DFT results

When C2H4(a) → CH2CH(a) + H(a) on the Ir(111) surface with a preadsorbed carbon density of 3.9 atoms/nm² (periodic surface cell of 1.03 square nanometres) is calculated with RPBE//rev-vdW-DF2 (remark: not checked against measurements; the layer rearranges into a lower form than its reference; the search may have missed a lower arrangement of the layer), the reaction energy (each species adsorbed separately) is 0.21 eV.
When the reaction MoF* + H* → Mo* + HF* on Si-terminated hexagonal MoSi2(10-11) is calculated with optB88-vdW//rev-vdW-DF2 (remark: this method puts whole depositions too far uphill), the reaction energy (each species adsorbed separately) is 2.05 eV.
When the etch step *MoOCl2 + *Cl → MoOCl3(g) (the Mo is an adatom, and takes Cl from the terrace) on Mo(110) with 5.4 Cl per nm² on its terrace (1.12 nm² cell) is calculated with r2SCAN+rVV10 (remark: not checked against measurements; a structure isn't fully relaxed), the reaction energy (to the adsorbed products, before desorption) is 0.22 eV.
We ran HSE06-D3(BJ)//r2SCAN+rVV10 on the reaction O-H* + Si(nBu)(OH)3 → O-Si(nBu)(OH)2* + H2O (Si(nBu)(OH)3 = butyltrihydroxysilane) on amorphous Al2O3 with 7.2 OH per nm² (1.11 nm² cell) (remark: not checked against measurements; one patch of a glass that a learned potential made; the slab has a lower form) and found that its reaction energy (from the separated reactants to the adsorbed products) is -1.60 eV, its reaction energy (from the separated reactants to the separated products) is -0.89 eV and its desorption energy of the gaseous product is 0.71 eV.
When the reaction PH2(tBu) → PH(tBu)* + H* (opening one of the surface's Si-O bonds; PH2(tBu) = (tert-butyl)phosphine) on amorphous SiO2 dried to 1.4 free OH per nm², with strained Si atoms exposed (1.45 nm² periodic slab model) is calculated with HSE06-D3(BJ)//r2SCAN+rVV10 (remark: not checked against measurements; one patch of a glass that a learned potential made; the slab has a lower form), the reaction energy (from the separated reactants to the adsorbed products) is -1.01 eV.
When the reaction cyclo[C(CHC)CHCHCHCHCH]* + O* → cyclo[C(CHC)CHCCHCHCH]* + OH* on Ru(10-11) is calculated with RPBE//rev-vdW-DF2 (remark: not checked against measurements), the reaction energy (each species adsorbed separately) is 0.99 eV.
When the etch step *WCl5 + *Cl → WCl6(g) (the W is an adatom, and takes Cl from the terrace) on Cl-covered W(110) (3.5 Cl atoms per nm² on the terrace) (in-plane supercell area: 1.13 nm2) is calculated with RPBE//r2SCAN+rVV10 (remark: not checked against measurements), the reaction energy (to the separated products) is 4.38 eV.
We ran optB88-vdW//rev-vdW-DF2 on the reaction Ni(tmeda)(CH3)Cl* + H* → Ni(tmeda)Cl* + CH4* on Al/Ni-terminated NiAl(110) (tmeda: tetramethylethylenediamine) (remark: this method puts whole depositions too far uphill; a bond is so stretched that an adsorbate may be little more than its pieces) and found that its reaction energy (each species adsorbed separately) is -1.34 eV.
We ran optB88-vdW//rev-vdW-DF2 on the reaction SiHF2* → SiF2* + H* on Ru/Si-terminated CsCl-type RuSi(110) (remark: not checked against measurements) and found that its reaction energy (each species adsorbed separately) is 0.17 eV.
When splitting of chemisorbed Ta(CH3)2 into adsorbed Ta(CH2)(CH3) and a hydrogen adatom on Si-terminated TaSi2(10-12) is calculated with RPBE//rev-vdW-DF2 (remark: this method puts whole depositions too far uphill), the reaction energy (each species adsorbed separately) is -0.27 eV.
When the etch step COF2(g) → COF (on 1 Ga and 1 N) + F (on 1 Ga) (COF2 breaking its C-F bond) on clean GaN(10-10) surface (lateral cell size: 0.99 nm²) is calculated with rev-vdW-DF2//r2SCAN+rVV10 (remark: not checked against measurements), the reaction energy (from the separated reactants to the product) is -3.41 eV.
When scission of surface-bound SiCl2CH3 into surface-bound CH3 and SiCl2 on Cu(111) is calculated with rev-vdW-DF2 (remark: not checked against measurements), the reaction energy (each species adsorbed separately) is 0.94 eV.
We ran HSE06-D3(BJ)//r2SCAN+rVV10 on the reaction O-H* + HfCp2Cl2 → O-Hf(C5H5)2Cl* + HCl (HfCp2Cl2 = dichlorobis(cyclopentadienyl)hafnium) at a full inhibitor layer of aniline (bound by aniline + OH* → C6H6N* + H2O; 4.2 per nm²), less one molecule per cell, on amorphous HfO2 with 6.7 OH per nm² (1.19 nm² cell) (remark: not checked against measurements; a surface atom is drawn up, over an unknown barrier; one patch of a glass that a learned potential made) and found that its reaction energy (from the separated reactants to the separated products) is 1.60 eV.
We ran RPBE//rev-vdW-DF2 on the elementary step (CH3)3CNH* → CH3C(CH3)NH* + CH3* on TiN(100) with mixed N/Ti termination (remark: not checked against measurements) and found that its reaction energy (each species adsorbed separately) is 0.56 eV.
We ran RPBE//r2SCAN+rVV10 on the etch step F2(g) → F (on 1 S) + F (on 3 Mo) (F2 breaking its F-F bond) on monolayer MoS2, with one top S in 16 missing (lateral cell size: 1.40 nm²) (remark: not checked against measurements) and found that its reaction energy (from the separated reactants to the product) is -3.78 eV.
When the etch step (*Si)SiCl3 + *Si-Cl → *Si-*Si + SiCl4(g), where the two that stay were already bonded before the step (SiCl4 leaving, with a neighbour's Cl; once the site has reacted with 2 HCl) on Si(111):Cl with one Cl per top Si (in-plane supercell area: 1.15 nm2) is calculated with HSE06-D3(BJ)//r2SCAN+rVV10 with a ωB97M-V cluster correction (remark: r2SCAN+rVV10 missed its lab check on desorption; includes the strain of a crowded layer), the reaction energy (to the separated products) is 0.10 eV.